DFT-r2SCAN run on Mg6PdPt2 (P-3m1) finished: bare conduction-electron plasma energy Ep = 6.23 eV, minimum principal-axis bare plasma energy ħω_p,min = 5.79 eV, lowest plasmon energy = 13.12 eV, plasmonic quality factor −ε1/ε2 at 633 nm = 0.94, absorptance averaged over the solar spectrum in the opaque limit = 27 %, fraction of daylight transmitted by a 10-nm-thick film = 37 %
DFT-r2SCAN run on Hf₂Mn (Fd3̄m, no. 227) finished: density of states at the Fermi energy = 0.71 per eV per atom
DFT-r2SCAN run on YAgAu (P4/nmm, no. 129) finished: imaginary part of the dielectric constant due to interband transitions at 0.5 eV = 29, imaginary part of the dielectric constant due to interband transitions at 0.75 eV = 11, imaginary part of the dielectric constant due to interband transitions at 1 eV = 9.8, imaginary part of the dielectric constant due to interband transitions at 1.25 eV = 14, imaginary part of the dielectric constant due to interband transitions at 1.5 eV = 23, imaginary part of the dielectric constant due to interband transitions at 2 eV = 17
DFT-r2SCAN run on Sc3RuIr2 (P-3m1) finished: imaginary part of the dielectric constant due to interband transitions at 3 eV = 9.5, imaginary part of the dielectric constant due to interband transitions at 5 eV = 17